DFT (r2SCAN) gives In6PAs4Sb [Pm] (ε_biax = +2% in the (001) plane) an energy relative to the unstrained cell of 8.187 meV/atom and a mean in-plane stress, positive in tension of 2.189 GPa. PET-MAD-S 1.6 (machine-learned potential) gives alpha-MoSi2 [I4/mmm] (+2.4% uniaxial strain along [001]) an energy relative to the unstrained cell of 10.21 meV/atom and a uniaxial stress, positive in tension of 9.713 GPa. PET-OMAD-S (machine-learned potential) gives SnZrGe2Si2N8 [Pm] (+3% biaxial strain in the (010) plane, other dimensions held) an energy relative to the unstrained cell of 25.60 meV/atom and a mean in-plane stress, positive in tension of 10.27 GPa. DFT (PBEsol) gives ZrHfO4 [Cmmm] (ε_biax = -1.5% in the (001) plane) an energy relative to the unstrained cell of 6.821 meV/atom and a mean in-plane stress, positive in tension of -5.604 GPa. DFT (PBE) gives AlCaLiP2 [Pmmm] ((001) biaxial strain, ε∥ = -2.25%, ε⊥ = 0) (remark: doubtful) an energy relative to the unstrained cell of 7.519 meV/atom. DFT (PBEsol) predicts that W2TeO9 [Cmmm] (uniaxial strain ∥ [001]: -1.2%) has an energy relative to the unstrained cell of 4.204 meV/atom and a uniaxial stress, positive in tension of -7.283 GPa. SevenNet-l3i5 (machine-learned potential) predicts that Ti4CN3 [Cmmm] (ε_biax = -0.5% in the (100) plane) has an energy relative to the unstrained cell of 0.820 meV/atom and a mean in-plane stress, positive in tension of -2.708 GPa. r2SCAN+D3(BJ) gives Bi8Te9 [R-3m] (ε_biax = +1% in the (0001) plane) an energy relative to the unstrained cell of 1.424 meV/atom and a mean in-plane stress, positive in tension of 0.651 GPa. DFT (PBE) predicts that HgCdS2 [P3m1] (uniaxial strain ∥ [0001]: -2%) has an energy relative to the unstrained cell of 1.868 meV/atom and a uniaxial stress, positive in tension of -1.110 GPa. MEAM (force field) predicts that B2 FeCo (uniaxial strain ∥ [110]: -1%) has an energy relative to the unstrained cell of 0.729 meV/atom and a uniaxial stress, positive in tension of -1.963 GPa. DFT (PBE) gives In2GeSiO7 [Cm] (+3% biaxial strain in the (001) plane, other dimensions held) an energy relative to the unstrained cell of 18.92 meV/atom and a mean in-plane stress, positive in tension of 7.808 GPa. DFT (r2SCAN) predicts that GaIn2AsSb2 [P3m1] (uniaxial strain ∥ [1-100]: +2%) has an energy relative to the unstrained cell of 2.351 meV/atom and a uniaxial stress, positive in tension of 1.331 GPa. PET-OMAD-S+D3(BJ) (machine-learned potential) gives Ta3LaPb3O12 [R3m] (under uniaxial strain of +2% in the [0001] direction, other dimensions fixed) an energy relative to the unstrained cell of 3.064 meV/atom and a uniaxial stress, positive in tension of 3.353 GPa. DFT (PBEsol) gives tetragonal InLiO2 (uniaxial strain ∥ [001]: +2%) an energy relative to the unstrained cell of 0.724 meV/atom and a uniaxial stress, positive in tension of 1.010 GPa. PBE+D3(BJ) gives In4As3P [P-43m] (ε_biax = +2.4% in the (001) plane) an energy relative to the unstrained cell of 6.571 meV/atom and a mean in-plane stress, positive in tension of 1.574 GPa. PET-OMAD-S (machine-learned potential) predicts that GaInN2 [P-4m2] (under uniaxial strain of +3% in the [110] direction, other dimensions fixed) has an energy relative to the unstrained cell of 7.593 meV/atom and a uniaxial stress, positive in tension of 5.986 GPa.